Calculated properties

crystal & space group & system & functional & result \\
\hline
CaHgSn & P63/mmc & - & r2SCAN & absolute value of the nuclear quadrupole coupling constant of mercury 344 MHz; highest nuclear quadrupole resonance frequency of mercury 172 MHz \\
V2CrGe & P4_2/mmc, no. 131 & - & r²SCAN+SOC & orbital moment μL of Cr for spins parallel to the c axis -0.006 Bohr magnetons; orbital moment of Cr for a-axis magnetisation -0.008 Bohr magnetons \\
potassium trichlorocuprate(I) & Pnma, no. 62 & - & r²SCAN+rVV10 shifted to the HSE06 gap & direct-transition absorption onset at α = 10 × 10⁴ cm⁻¹ 5.17 eV \\
FeIrSi & Pnma, no. 62 & 193Ir nuclear gamma resonance (NGR) spectrum & r2SCAN & quadrupole splitting ΔEQ of Ir 1.34 mm/s; zz component of the Ir electric-field-gradient tensor in its principal axis system 8.65 ×10²¹ V/m²; (Vxx − Vyy)/Vzz at the Ir site 0.17 \\
MgHfPt & P4/nmm, no. 129 & - & r2SCAN & absolute value of the nuclear quadrupole coupling constant of hafnium 420 MHz; highest nuclear quadrupole resonance frequency of hafnium 90.0 MHz; zz component of the Pt electric-field-gradient tensor in its principal axis system -6.24 ×10²¹ V/m²; (Vxx − Vyy)/Vzz at the Pt site 0.00 \\
Hg3OsF6 & C2/m, no. 12 & 189Os nuclear gamma resonance (NGR) spectrum & r²SCAN+rVV10 & electric quadrupole interaction parameter eQV_zz for osmium -2.22 mm/s; zz component of the Os electric-field-gradient tensor in its principal axis system -3.11 ×10²¹ V/m²; (Vxx − Vyy)/Vzz at the Os site 0.08 \\
Rb3HgMn2Br9 & P-3m1, no. 164 & - & r²SCAN+SOC & MAE/V -0.014 MJ/m³; magnetocrystalline anisotropy (MCA) -0.021 meV per magnetic atom \\
MgCoFeO4 & P4_122, no. 91 & - & r²SCAN+U & minimum Co–O interatomic distance 1.93 Å; minimum Mg–O interatomic distance 1.96 Å; minimum Fe–O interatomic distance 2.02 Å \\
ternary skutterudite Rh2Ge3Se3 & - & V_Rh defect, site 18f at 0.0 0.5 0.25 & HSE06 & (−1/−2) thermodynamic transition level above the valence band edge 0.49 eV; (−1/−2) thermodynamic transition level below the conduction band edge 0.48 eV; (−2/−3) thermodynamic transition level above the valence band edge 0.58 eV; (−2/−3) thermodynamic transition level below the conduction band edge 0.39 eV \\
SmPtGe2 & Immm & - & r2SCAN & zz component of the Pt electric-field-gradient tensor in its principal axis system 7.61 ×10²¹ V/m²; (Vxx − Vyy)/Vzz at the Pt site 0.89 \\
Y2FeAuC & P4/mmm & - & r2SCAN & zz component of the Au electric-field-gradient tensor in its principal axis system 2.11 ×10²¹ V/m²; (Vxx − Vyy)/Vzz at the Au site 0.00 \\
YAuGa5 & P4/mmm, no. 123 & - & r2SCAN & zz component of the Au electric-field-gradient tensor in its principal axis system 1.38 ×10²¹ V/m²; (Vxx − Vyy)/Vzz at the Au site 0.00; absolute value of the nuclear quadrupole coupling constant of gold 18.2 MHz; highest nuclear quadrupole resonance frequency of gold 9.12 MHz \\